Calculations on the (0 1 0) face of V₅Ni (space group Cmmm) (t_film = 18.1 Å) with HSE06 hybrid DFT (remark: doubtful: it includes the strain energy of another functional's geometry) yield a surface energy of 3.21 J m⁻².
With MS-B86bl, we obtain for the (1 1 0) face of HfZr₂CN₂ (space group I4/mmm) (t_film = 9.1 Å) (remark: doubtful: it includes the strain energy of another functional's geometry) a surface energy of 1.42 J m⁻².
Calculations on the (11-20) face of SrPdSb (space group P-6m2) (t_film = 9.1 Å) with HISS+SOC yield a D(E) averaged from about 0.2 eV below to about 0.2 eV above EF of 0.544 states/eV per atom.
With r2SCAN meta-GGA, we obtain for N substituting for O (2-fold site) in CdSO4 (space group Cmcm) (1 in 24) a total spin moment per cell of 1 Bohr magnetons and a max. atomic spin moment ms of 0.550 Bohr magnetons.
With r2SCAN meta-GGA, we obtain for SrAgCrTe₃ (space group P2₁/m) a volume of 28.0 Å³/atom.
With HSE06 hybrid DFT, we obtain for Sn at the In position (site 1 of 4) in CaY₂In₉ (space group P4/mmm) (substitution level 1/18) a D(E) averaged from about 0.4 eV below to about 0.4 eV above EF of 0.411 states/eV per atom.
With r2SCAN+D3(BJ)-ATM, we obtain for MgBeSe₂ (space group Cm) (remark: doubtful) an electron effective mass of 0.42 mₑ.
Calculations on a neutral O vacancy (next to 4 Eu) in europium stannate (space group Fd-3m) (44-atom supercell, elemental reference states) with r2SCAN meta-GGA yield an E_f of 3.70 eV.
Calculations on Y₂Ir₄NiGa₃ (space group C222) with HSE06 hybrid DFT yield a D(E) averaged from about 0.4 eV below to about 0.4 eV above EF of 0.425 states/eV per atom.
Calculations on a neutral In vacancy (site 4 of 6) in In₆AlAs₂Sb₅ (space group Cm) (42-atom supercell, elemental reference states) with rev-vdW-DF2 (remark: doubtful: it includes the strain energy of another functional's geometry) yield an E_f of 1.81 eV.
With MACE-MPA-0 (machine-learned potential), we obtain for ScIn₃AlN₅ (space group Imm2) a bulk modulus B of 129 GPa.
Calculations on the (11-20) surface of NaAcPo2 (space group R-3m) (9.6 Å film) with GGA-PBEsol yield a surface energy of 0.52 J m⁻².
With r2SCAN meta-GGA, we obtain for the (1 0 1) face of NiCuIn₄ (space group P4/mmm) (t_film = 3.6 Å) a mean nearest-neighbour distance of 2.603 Å, a geometric slab thickness excluding atomic radii of 1.575 Å and a shortest interatomic distance d_min of 2.572 Å.
Calculations on a neutral N vacancy (site 3 of 6) in Cr3NbTi2N6 (space group P3m1) (48-atom cell) with r2SCAN meta-GGA yield a D(E) averaged from about 0.4 eV below to about 0.4 eV above EF of 0.279 states/eV per atom, an electron spin polarization in an energy window around EF of -23.26 %, a total spin moment per cell of 29.5 Bohr magnetons and a max. atomic spin moment ms of 2.501 Bohr magnetons.
Calculations on a neutral C interstitial in ScMo2Al4 (space group I4/mmm) (28-atom cell) with GGA-PBEsol yield a D(E) averaged from about 0.4 eV below to about 0.4 eV above EF of 0.457 states/eV per atom.
With r2SCAN meta-GGA, we obtain for the (1 1 0) face of Ti₅MnRh₄ (space group P4/mmm) (t_film = 4.2 Å) a surface energy of 2.16 J m⁻².
Calculations on Cd₃O₂Cl₂ (space group P2₁/c) with HSE06 hybrid DFT yield a volume of 18.9 Å³/atom.
With r2SCAN meta-GGA, we obtain for Cs₂BaI₄ (space group C2/m) a shortest interatomic distance d_min of 3.420 Å.
With SG4, we obtain for La₄Cs₄SeS₃Te₄ (space group R3m) a volume of 36.6 Å³/atom.
Calculations on Ge at the Ga position (5-fold site) in ScPdGa₄ (space group P2₁/m) (substitution level 1/16) with r2SCAN meta-GGA yield a cell parameter a of 4.120 Å, a unit-cell edge length b of 6.637 Å, a unit-cell edge length c of 7.777 Å, a mean dopant–neighbour distance over the 5 closest atoms of 2.591 Å and a ΔV/V (per-atom volumes) of 0.248 %.
Calculations on the (10-10) face of PdNi₂ (space group P-3m1) (t_film = 9.0 Å) with r2SCAN meta-GGA yield a surface energy of 1.79 J m⁻².
Calculations on the (0 1 0) face of Ga₃AlSeTe₅ (space group Cm) (t_film = 4.1 Å) with GGA-PBEsol yield an ionization potential of 5.46 eV.
With PET-OMat-S (machine-learned potential), we obtain for Cl substituting for S (site 3 of 4) in LiMoS2 (space group P-1) (1 in 24) a substitutional energy of 0.35 eV.
With r2SCAN meta-GGA, we obtain for Y at the La position in LaNiCu₂ (space group P6₃/mmc) (dopant: Y, 25%) a cell parameter a of 4.130 Å, a unit-cell edge length c of 9.513 Å, a mean dopant–neighbour distance over the 14 closest atoms of 3.045 Å and a ΔV/V (per-atom volumes) of -2.448 %.
With vdW-DF2, we obtain for Y₂Mn₃NiSi₄ (space group P-4m2) a total magnetic moment per atom of 0.47 μB per atom.
Calculations on Ba₂Mg₆Si₂Ge (space group Amm2) with r2SCAN meta-GGA yield a D_calc of 3.189 g/cc, a mean nearest-neighbour distance of 2.874 Å, a cell parameter a of 4.611 Å, a unit-cell edge length b of 14.66 Å, a unit-cell edge length c of 8.466 Å and a mean separation ⟨d⟩ between germanium and its 5 closest neighbors of 2.800 Å.
With GGA-PBEsol, we obtain for MgLa2FeSe6 (space group R-3) a formation enthalpy of -1.21 eV/atom.
With DFT-LDA, we obtain for Au₃Cu (space group R-3m) a D(E) averaged from about 0.2 eV below to about 0.2 eV above EF of 0.284 states/eV per atom and a mean Fermi speed of 12.11 10⁵ m/s.
With HSE06 hybrid DFT, we obtain for a neutral C interstitial defect in Ca₂Zn₃GaGe₄ (space group P-4m2) (supercell size: 30 atoms) a D(E) averaged from about 0.4 eV below to about 0.4 eV above EF of 0.179 states/eV per atom.
Calculations on the (1 0 0) face of YPt₂Cu₂ (space group I4/mmm) (t_film = 3.7 Å) with HSE06 hybrid DFT yield a work function φ of 4.08 eV.
Calculations on a neutral La-on-In antisite (site 1 of 2) in CaLaNi₄In₂ (space group Pmm2) (32-atom supercell, elemental reference states) with MACE-MPA-0 (machine-learned potential) yield an E_f of 0.77 eV.
Calculations on Cd2SSe (space group I-42d) with PET-OMat-S+D3(BJ) (machine-learned potential) yield a G_VRH of 15.23 GPa, an isotropic Young's modulus in the Voigt–Reuss–Hill (VRH) scheme of 41.76 GPa, a second-order elastic constant C11 of 65.19 GPa, a second-order elastic constant C12 of 48.38 GPa, a second-order elastic constant C13 of 48.36 GPa and a second-order elastic constant C33 of 64.98 GPa.